{"compound": "hydroxylated (101) face of α-cristobalite SiO₂ with 4.9 OH nm⁻² present as single silanols", "system": "band of the O-H stretch of OH bonded to Hf and Si (one mode per cell) at the reacting site before the step Hf-O-H* + Zr(NMe2)4 → Hf-O-Zr(NMe2)3* + HNMe2 (earlier: HfCl4 binds at O-H and loses Cl as HCl, then H2O replaces the grafted group's Cl with OH, releasing HCl (three times)), 1.6 nm² cell", "method": "r2SCAN+rVV10", "average interatomic distance in the bonds that stretch [Å]": 0.969, "longitudinal interatomic force constant (Cartesian IFC) of the bond [eV/Å²]": 46.2}